Within PBE, ordered In₁.₂₅Ga₀.₇₅O₃ (space group #1) (+1% biaxial strain in the (001) plane) is found to have a lattice constant a of 5.426 Å, a lattice constant b of 5.541 Å, a lattice constant c of 7.777 Å, a density of 6.927 g/cm³, a mean distance to the nearest neighbour of 2.048 Å and a shortest distance from In to its first shell of neighbours of 2.149 Å.